Calculated properties

We ran B3LYP-D4/C-PCM on the seventh transition state in the aqueous cleavage of the Si-N bond of Si(NH2)3-NH2 (a cluster model of silicon nitride) by water (helped by H2PO4⁻) (3 further explicit waters, etchant at 1 mol/L, associative path; at this point: Si-N breaks) and found that its Si(central)–N(leaving) bond length is 3.086 angstrom and its imaginary frequency (absolute value) is 86 cm⁻¹. When the third intermediate in the aqueous cleavage of the Si-N bond of Si(NH2)2F-NHSiH3 (a cluster model of silicon nitride) by HF with H3O⁺ (3 further explicit waters, etchant at 1 mol/L, its parts already together, associative path; at this point: adduct) is calculated with B3LYP-D4/C-PCM, the Si(central)–N(leaving) bond length is 1.812 angstrom, the Si–O distance to the incoming group is 1.771 angstrom and the angle between the newly formed bond and the leaving-group bond is 90 degrees.